DFT results

According to r2SCAN+rVV10, the etch step (*Si)3CH + HF(g) → (*Si)3CF + H2(g) (HF replacing H) on H-covered 4H-SiC(0001̄) with one adatom bound to each topmost C (0.98 nm² supercell) (remark: on the hexagonally stacked one of this polytype's two terraces) has a C-F distance at the transition state (a bond that the reaction forms) of 2.30 Å, a H-H distance at the transition state (a bond that the reaction forms) of 0.89 Å, a scissile F–H bond length in the transition structure of 1.27 Å, a scissile C–H bond length in the transition structure of 2.23 Å and a ν_imag(TS) (lower bound) of 1168 cm-1.